DFT results

crystal, symmetry, functional, result
RbK3Br4, Cmmm, r²SCAN+rVV10, nearest-neighbour K–Br distance 3.25 Å; nearest-neighbour Rb–Br distance 3.37 Å
Li3NdTm2Se6, "C2/m, No. 12", r²SCAN, nearest-neighbour Li–Se distance 2.76 Å; nearest-neighbour Tm–Se distance 2.82 Å; nearest-neighbour Nd–Se distance 2.93 Å
Ho2MgGe2, "P4/mbm, No. 127", r²SCAN, distance between nearest germanium atoms 2.51 Å; nearest-neighbour Mg–Ge distance 2.86 Å; nearest-neighbour Ho–Ge distance 2.92 Å
LaLuO2, "R-3m, No. 166", r²SCAN, nearest-neighbour Lu–O distance 2.26 Å; nearest-neighbour La–O distance 2.72 Å
C7H5IO, P21/c, r²SCAN+rVV10, nearest-neighbour C–H distance 1.08 Å; nearest-neighbour C–O distance 1.22 Å; distance between nearest carbon atoms 1.38 Å; nearest-neighbour C–I distance 2.10 Å
P2Se7, "P-1, No. 2", r²SCAN+rVV10, nearest-neighbour P–Se distance 2.10 Å; distance between nearest selenium atoms 2.34 Å
CaRhIrGa2, "P4/nmm, No. 129", r²SCAN, nearest-neighbour Ir–Ga distance 2.46 Å; nearest-neighbour Rh–Ga distance 2.46 Å; nearest-neighbour Ca–Rh distance 3.21 Å
Cu2AuZnAl, P21/m, r²SCAN, distance between nearest copper atoms 2.36 Å; nearest-neighbour Cu–Al distance 2.49 Å; nearest-neighbour Au–Al distance 2.55 Å; nearest-neighbour Cu–Zn distance 2.57 Å
Ra2YNbO6, "Fm-3m, No. 225", r²SCAN, nearest-neighbour Nb–O distance 2.01 Å; nearest-neighbour Y–O distance 2.26 Å; nearest-neighbour Ra–O distance 3.02 Å
Sc2Hf5Zr4, C2/m, r²SCAN, nearest-neighbour Sc–Hf distance 3.11 Å; nearest-neighbour Hf–Zr distance 3.13 Å; distance between nearest zirconium atoms 3.16 Å
La2TaN3, "C2/c, No. 15", r²SCAN, nearest-neighbour Ta–N distance 1.98 Å; nearest-neighbour La–N distance 2.52 Å
Li2PaNpO6, R-3, r²SCAN, nearest-neighbour Li–O distance 1.94 Å; nearest-neighbour Np–O distance 2.15 Å; nearest-neighbour Pa–O distance 2.19 Å